Calculated properties

## aqueous [WO2F4]³⁻, distorted octahedral, doublet
B3LYP-D4/C-PCM with no outer waters results
min. bond length (W-F): 2.036 angstrom
max. W-F bond distance: 2.116 angstrom
W–O_oxo distance: 1.811 angstrom